Calculated properties

Crystal; System; Functional; Remark; Energy of the overall reaction per atom removed [eV]
amorphous AlF3 (a-AlF3); reaction Al* + 3 F* + 2 HCOOH(g) → Al vacancy + AlF(HCOO)2(g) + 2 HF(g) at a top Al atom (originally bonded to 5 F), A = 1.39 nm² per surface cell; rev-vdW-DF2//r2SCAN+rVV10; "r2SCAN+rVV10 missed its lab check on which materials etch; one site of one small amorphous model"; 3.61
F-terminated α-Al2O3(0001) (15.3 F/nm²); reaction Al* + 3 F* + SiI4(g) → Al vacancy + AlF2I(g) + SiFI3(g) at a top Al atom (originally bonded to 3 O and 3 F), A = 1.37 nm² per surface cell; r2SCAN+rVV10; this method missed its lab check on which materials etch; 4.60